Simulation summary

Compound; Case; Method; Remark; Result
Si(100)-2×1 saturated with one NH2 and one H per dimer (NH2 groups aligned on one side of the row); band of the scissor of NH2 bonded to Si (2 modes per cell) at the reacting site after the step N-H* + HfCl4 → N-HfCl3* + HCl, 1.2 nm² cell; r2SCAN+rVV10; the product may have lower forms; "lowest harmonic frequency in the band 1561 cm^-1; maximum harmonic wavenumber among the band's modes 1567 cm^-1"
α-cristobalite SiO2(101) surface with 4.9 NH2/nm²; "band of the Si-N stretch of NH2 bonded to Si (mixed with the motion of the slab's own bonds; 3 modes per cell) at the reacting site before the step N-H* + Hf(NEtMe)4 → N-Hf(NEtMe)3* + HNEtMe, 1.6 nm² cell"; r2SCAN+rVV10; "such values missed their lab check in r2SCAN+rVV10; one of several forms of this termination"; "lowest harmonic frequency in the band 873 cm^-1; maximum harmonic wavenumber among the band's modes 897 cm^-1; harmonic frequency (E ⊥ surface) 897 cm^-1; harmonic IR band position for light polarized parallel to the surface 873 cm^-1"